DFT results

Task: estimate the DFT-PBE result for ordered Ge$_{0.5}$SiSn$_{0.5}$C [P3m1].
Answer: N(E) within ~0.2 eV of E$_F$ 0.128 states/eV per atom

Q: What does GW (G0W0@PBE) give for AlBN2 [P3m1]?
A: The calculated min. direct gap is 6.650 eV.

Task: estimate the DFT-PBEsol result for Ba2FeNbO6 [P4/mmm] (+1.5% biaxial strain in the (001) plane).
Answer: N(E) within ~0.2 eV of E$_F$ 0.266 states/eV per atom, spin polarisation near the Fermi level -38.73 %, highest spin moment of any atom 3.438 μ_B, strain energy per atom 4.623 meV/atom and average in-plane stress (tensile positive) 4.002 GPa

Q: What does SCAN give for MgCs$_2$S$_2$O$_6$ [R$\bar{3}$m]?
A: The calculated min. direct gap is 5.394 eV.

Task: estimate the PET-OMat-S (machine-learned potential) result for Tl$_2$Sr$_2$NP [Pmmm] (remark: without LO-TO splitting).
Answer: highest phonon wavenumber at q = 0 (without LO–TO splitting) 400 1/cm

Q: What does DFT-PBE give for Ge$_2$SiN$_4$ [I$\bar{4}$2d] (+1% equibiaxial strain in (001))?
A: The average volume per atom is 11.2 Å³/atom.

Task: estimate the DFT-PBE result for Sn$_2$Fe$_5$MnGe$_2$ [Cm] (+3% strain applied along the [100] axis).
Answer: N(E) within ~0.2 eV of E$_F$ 0.558 states/eV per atom, spin polarisation near the Fermi level -2.66 %, highest spin moment of any atom 2.143 μ_B, strain energy per atom 8.080 meV/atom and uniaxial stress (+ tensile, − compressive) 5.479 GPa

Task: estimate the PET-OMAD-S (machine-learned potential) result for ordered Ba$_{0.5}$Sr$_{0.5}$HfO$_3$ [P4/mmm] (+0.75% equibiaxial strain in (001)).
Answer: average volume per atom 14.2 Å³/atom

Task: estimate the DFT (LDA) result for Ga$_6$Fe$_6$Zr [Immm].
Answer: N(E) within ~0.4 eV of E$_F$ 0.700 states/eV per atom, spin polarisation near the Fermi level -25.75 % and highest spin moment of any atom 1.616 μ_B

Task: estimate the DFT-r2SCAN result for ordered W$_{0.875}$Mo$_{0.125}$ [P$\bar{4}$m2] (-1.5% strain applied along the [110] axis).
Answer: N(E) within ~0.2 eV of E$_F$ 0.304 states/eV per atom, strain energy per atom 3.671 meV/atom and uniaxial stress (+ tensile, − compressive) -4.821 GPa

Task: estimate the PET-OMAD-S (machine-learned potential) result for SiO$_2$ [P6$_2$22] (+1% strain applied along the [0001] axis).
Answer: strain energy per atom 0.435 meV/atom and uniaxial stress (+ tensile, − compressive) 0.996 GPa

Q: What does PBE+D3(BJ) give for ordered W$_{0.5}$Mo$_{0.5}$S$_{1.25}$Se$_{0.75}$ [Cm] (shear strain of +2.25% between the [001] and [010] directions)?
A: The mean distance to the closest neighbouring atom is 2.428 Å, the distance from molybdenum to the closest atom in its first coordination shell is 2.398 Å and the longest Mo bond length in the first coordination shell is 2.531 Å.

Q: What does DFT-r2SCAN give for GaSi$_3$ [Fm$\bar{3}$m]?
A: The average volume per atom is 15.2 Å³/atom.

Q: What does GFN1-xTB (tight binding) give for Sn$_5$SiGe$_6$ [P31m] (shear strain of +1.5% between the [1$\bar{1}$00] and [11$\bar{2}$0] directions)?
A: The strain energy per atom is 0.515 meV/atom and the τ is 0.394 GPa.

Task: estimate the PBE+rVV10L result for Ti$_3$Ta$_2$CN$_4$ [Cm] (remark: doubtful: it includes the strain energy of another functional's geometry).
Answer: formation energy -1.13 eV atom⁻¹

Task: estimate the DFT-r2SCAN result for ZnCuSe$_2$ [R3m].
Answer: N(E) within ~0.2 eV of E$_F$ 0.482 states/eV per atom and avg. Fermi velocity v$_F$ 4.499 10⁵ m/s